First-principles data

* In3B5N8 (Pmm2): rev-vdW-DF2 formation energy from the elements -0.21 eV atom⁻¹